DFT results

Within r2SCAN+rVV10, As6Ba3Ge4 (P2_1/m) is found to have a nearest neighbours (Ge–As) of 2.42 Å and a nearest neighbours (Ba–As) of 3.20 Å.
CaGaPd4Sc2 (R-3m) was studied in r²SCAN, where its field gradient's asymmetry (Ga) equals 0.00, its quadrupole coupling size (Ga) equals 13.3 MHz and its highest NQR line (Ga) equals 6.65 MHz.
Within r2SCAN+U, VP2O7 (P21/c) is found to have a net magnetic moment of 0.10 μB per atom.
Cs4S5Sb2 (Cm) was studied in HSE06, where its computed least direct gap equals 3.18 eV, its computed band gap with spin-orbit coupling equals 3.07 eV and its computed least direct gap with spin-orbit coupling equals 3.16 eV.